[r2SCAN meta-GGA] ZnCa2SrBa in P4/mmm: principal component of the electric field gradient at the zinc site = 1.28 ×10²¹ V/m², zinc electric field gradient (EFG) asymmetry parameter = 0.00, absolute value of the nuclear quadrupole coupling constant of zinc = 3.78 MHz, frequency of the uppermost Zn NQR line = 1.13 MHz
[r2SCAN meta-GGA] GaZnON in Pca21: hole polaron effective mass = 2.0 mₑ
[r2SCAN meta-GGA] Ca5Ge2Sb in I4/mcm: net magnetization = 0.00 μB per atom
[r²SCAN + spin-orbit coupling] InBiS2 in C2/c (remark: The undoped crystal's own electrons and holes change the coefficient by 10 μV/K or more up to 10²¹ per cm³ at 300 K, up to 10²¹ at 600 K and up to 10²¹ at 900 K, and the second set's often at heavier doping and lower temperature too. Those values, of which some even have their sign reversed, hang on the overlap, and on giving electrons and holes the same relaxation time. r2SCAN can close a real gap. HSE06 gives these bands no gap): S (undoped, third-best conducting axis, 300 K) = -2 μV/K, S (undoped, third-best conducting axis, 600 K) = -9 μV/K
[r²SCAN+rVV10 with HSE06 band edges] LaRh(111) on top of rhombohedral GeTe(11-20) (remark: this method failed a lab check: a barrier's change between two metals on one substrate): p-type Schottky barrier = -0.09 eV
[r2SCAN meta-GGA] AlAuSr2 in P21/m, 197Au nuclear gamma resonance (NGR) spectrum: Au Mössbauer ΔE_Q = -2.47 mm/s, principal component of the electric field gradient at the gold site = -23.3 ×10²¹ V/m², gold electric field gradient (EFG) asymmetry parameter = 0.06
[r2SCAN meta-GGA] Al2Ir2NiCrV2 in P-4m2: spin wave stiffness D = 2620 meV Å², exchange stiffness parameter = 11 pJ/m
[r²SCAN+rVV10 with HSE06 band edges] InAsS3 in Cmc21, Gd_In, growth conditions giving the lowest defect formation energy: defect formation enthalpy with the Fermi energy at midgap = 0.74 eV
[r2SCAN meta-GGA] Zn8Au2Cu in C2/m, 197Au nuclear gamma resonance (NGR) spectrum: Au Mössbauer ΔE_Q = 1.01 mm/s, principal component of the electric field gradient at the gold site = 9.05 ×10²¹ V/m², gold electric field gradient (EFG) asymmetry parameter = 0.54
[r²SCAN+rVV10] ZnIrBa2N in P4/mmm, 193Ir nuclear gamma resonance (NGR) spectrum: Ir Mössbauer ΔE_Q = -8.56 mm/s, principal component of the electric field gradient at the iridium site = -55.5 ×10²¹ V/m², iridium electric field gradient (EFG) asymmetry parameter = 0.00
[HSE06 + spin-orbit coupling] Sr2Ca2Bi2S in I4/mmm, electrons: absolute Seebeck coefficient S(T = 600 K) at doping level N = 1e+18 cm⁻³ = -457 μV/K, absolute Seebeck coefficient S(T = 600 K) at doping level N = 1e+19 cm⁻³ = -264 μV/K, absolute Seebeck coefficient S(T = 600 K) at doping level N = 1e+20 cm⁻³ = -107 μV/K
[r2SCAN meta-GGA] Ag2P3O9 in P63/mcm: spin wave stiffness D = 457 meV Å², exchange stiffness parameter = 0.99 pJ/m
[r²SCAN + spin-orbit coupling] FeCrNb in Imma: magneto-crystalline anisotropy energy density K_MCA = 0.46 MJ/m³, magneto-crystalline anisotropy energy E_MCA = 0.079 meV per magnetic atom
[r2SCAN meta-GGA] Sc4CuAu2Ga in R-3m, 197Au Mössbauer spectrum: Au Mössbauer ΔE_Q = 0.04 mm/s, principal component of the electric field gradient at the gold site = 0.35 ×10²¹ V/m², gold electric field gradient (EFG) asymmetry parameter = 0.00
[r2SCAN meta-GGA] IrWNb6 in Amm2, 193Ir nuclear gamma resonance (NGR) spectrum: Ir Mössbauer ΔE_Q = 0.66 mm/s, principal component of the electric field gradient at the iridium site = 4.01 ×10²¹ V/m², iridium electric field gradient (EFG) asymmetry parameter = 0.68
[r2SCAN meta-GGA] Ba2YbTaO6 in R-3: effective valence band density of states (300 K) = 1.9e+20 per cm³, VB1–VB2 splitting in the spin channel of the VBM = 0.00 eV, energy spacing ΔE between the α- and β-spin valence-band tops = 0.44 eV
[r2SCAN meta-GGA] MgIr2Al in P4/mmm: absolute value of the nuclear quadrupole coupling constant of iridium = 13.1 MHz, frequency of the uppermost Ir NQR line = 6.65 MHz
[r²SCAN + spin-orbit coupling] FeCr2B2 in Cmmm: m_orb(Fe) for M ∥ [1 −0.04 0] = 0.046 μB, Fe orbital moment for magnetization along the c axis = 0.043 μB
[r²SCAN shifted to the HSE06 gap] PdAg3F7 in Cm: direct-transition absorption coefficient α(589 nm) = 31 per μm
[r2SCAN meta-GGA] Ti4MgSe8 in C2/m: Curie transition temperature = 143 K, magnon band width = 486 meV
[r²SCAN+rVV10] NiBi3 in Pnma: single-crystal elastic constant C11 = 58.5 GPa, single-crystal elastic constant C13 = 28.7 GPa
[r²SCAN with HSE06 band edges] Pb3ZrTi2O9 in Cm, Nb on Ti's site, site 2a at 0.31 0 0.82, in the growth that favours it most (remark: further charges may be stable): formation energy E_f of the defect with charge +1 for a Fermi level at the top of the valence band = -2.03 eV
[r²SCAN with HSE06 band edges] dolomite-type MgSnB2O6, Al_Sn, growth conditions giving the lowest defect formation energy (remark: further charges may be stable): defect formation enthalpy with the Fermi energy at midgap = 0.62 eV
[r²SCAN+rVV10] film of Os(0001) on SiO2(0001) (quartz type): equilibrium interfacial distance d_0 = 3.36 angstrom
[r²SCAN + spin-orbit coupling] HfMnSi in Pnma: Hf orbital moment for magnetization along the c axis = -0.015 μB, Mn orbital moment for magnetization along the c axis = 0.013 μB, μ_orb of Mn (spins ∥ a) = 0.018 μB
[r²SCAN + spin-orbit coupling] C6H16Br6N4O4Re in P-1: magneto-crystalline anisotropy energy density K_MCA = 0.13 MJ/m³, magneto-crystalline anisotropy energy E_MCA = 0.38 meV per magnetic atom
[HSE06 + spin-orbit coupling] Cd2GeP4 in Pnma: Seebeck coefficient S (undoped, DOS scattering, 900 K) = -18 μV/K
[r2SCAN meta-GGA] HgPbF6 in R-3: principal component of the electric field gradient at the mercury site = -6.08 ×10²¹ V/m², mercury electric field gradient (EFG) asymmetry parameter = 0.00, absolute value of the nuclear quadrupole coupling constant of mercury = 56.9 MHz, frequency of the uppermost Hg NQR line = 28.4 MHz
[r²SCAN + spin-orbit coupling] CoMn3 in Cmcm: magneto-crystalline anisotropy energy density K_MCA = 0.15 MJ/m³, magneto-crystalline anisotropy energy E_MCA = 0.012 meV per magnetic atom, magnetocrystalline anisotropy field μ₀H_A = 0.36 T, κ (magnetic hardness) = 0.43, theoretical (BH)_max = 186 kJ/m³
[r²SCAN+U] MoWScO6 in P-31c: convex hull distance ΔE_hull = 51 meV atom⁻¹
[r2SCAN meta-GGA] Ga3Ir2Ni in P4/mmm: principal component of the electric field gradient at the iridium site = 5.73 ×10²¹ V/m², iridium electric field gradient (EFG) asymmetry parameter = 0.00
[r²SCAN with HSE06 band edges] wadsleyite (Mg2SiO4) in Imma, Tb on Mg's site, site 4e at 0 0.25 0.03, in the growth that favours it most (remark: further charges may be stable): defect formation enthalpy with the Fermi energy at midgap = 1.09 eV